antipolar orthorhombic (Pbca) HfO2 with La on 6.25% of the cation sites and compensating vacancies on 1.56% of the O sites (clamped to the polar phase's (001) plane at +1% biaxial strain, in its own lowest orientation, one quasi-random Hf30La2O63 cell) was studied in r²SCAN (remark: not checked against measurements), where its shortest edge length of the pseudo-cubic unit cell equals 5.005 Å, its middle pseudocubic lattice parameter equals 5.107 Å and its max(apc, bpc, cpc) equals 5.334 Å. monoclinic (P21/c) ZrO2 with Ba on 3.12% of the cation sites and W on 3.12% of the cation sites (stress-free, one quasi-random Zr30BaWO64 cell) was studied in DFT-LDA (remark: not checked against measurements), where its shortest edge length of the pseudo-cubic unit cell equals 5.097 Å, its middle pseudocubic lattice parameter equals 5.204 Å and its max(apc, bpc, cpc) equals 5.219 Å. the non-polar Pbcn phase of HfO₂ with 3.12% of the cations replaced by Ca and 3.12% by W (σ = 0, single SQS configuration, Hf₃₀CaWO₆₄) was studied in r2SCAN+rVV10 (remark: not checked against measurements), where its shortest edge length of the pseudo-cubic unit cell equals 4.904 Å, its middle pseudocubic lattice parameter equals 5.209 Å and its max(apc, bpc, cpc) equals 5.719 Å. Within HSE, (Y, Mo)-codoped t-HfO₂ (P42/nmc) with dopants on 6.25% and 3.12% of cation sites, respectively (σ = 0, single SQS configuration, Hf₂₉Y₂MoO₆₄) (remark: not checked against measurements; the tetragonal cell is distorted, and is tetragonal only on average) is found to have a shortest edge length of the pseudo-cubic unit cell of 5.080 Å, a middle pseudocubic lattice parameter of 5.092 Å and a max(apc, bpc, cpc) of 5.205 Å. Within GGA-PBEsol, HfO₂ with the monoclinic P21/c structure and dual cation substitution by Mg (3.12%) and Ta (6.25%) (σ = 0, single SQS configuration, Hf₂₉Ta₂MgO₆₄) (remark: not checked against measurements) is found to have a shortest edge length of the pseudo-cubic unit cell of 5.085 Å, a middle pseudocubic lattice parameter of 5.163 Å and a max(apc, bpc, cpc) of 5.264 Å. monoclinic (P21/c) Hf0.25Zr0.75O2 with Sr on 6.25% of the cation sites and compensating vacancies on 3.12% of the O sites (stress-free, one quasi-random Zr23Hf7Sr2O62 cell) was studied in r2SCAN+rVV10 (remark: not checked against measurements), where its shortest edge length of the pseudo-cubic unit cell equals 5.122 Å, its middle pseudocubic lattice parameter equals 5.257 Å and its max(apc, bpc, cpc) equals 5.294 Å. Within GGA-PBEsol, tetragonal P42/nmc Hf₀.₇₅Zr₀.₂₅O₂ with Ga substituting 12.5% of the cation sites and charge-compensating vacancies on 3.12% of the O sites (σ = 0, single SQS configuration, Hf₂₁Zr₇Ga₄O₆₂) (remark: not checked against measurements; the tetragonal cell is distorted, and is tetragonal only on average) is found to have a shortest edge length of the pseudo-cubic unit cell of 5.032 Å, a middle pseudocubic lattice parameter of 5.075 Å and a max(apc, bpc, cpc) of 5.116 Å. monoclinic (P21/c) Hf0.5Zr0.5O2 with Sr on 3.12% of the cation sites and Ta on 6.25% of the cation sites (stress-free, one quasi-random Zr15Hf14Ta2SrO64 cell) was studied in r2SCAN+rVV10 (remark: not checked against measurements), where its shortest edge length of the pseudo-cubic unit cell equals 5.113 Å, its middle pseudocubic lattice parameter equals 5.217 Å and its max(apc, bpc, cpc) equals 5.273 Å.